We ran HSE06 on r2SCAN geometries on an O atom (bonded to 1 In and 2 Ga at 1.88 to 2.14 Å) in amorphous InGaZnO4 (cooled at 3 K/ps) (defect-free, quenched sample 5) (remark: such values missed their lab check; a learned potential made the glass) and found that its quadrupole coupling C_Q of ¹⁷O is 3.62 MHz.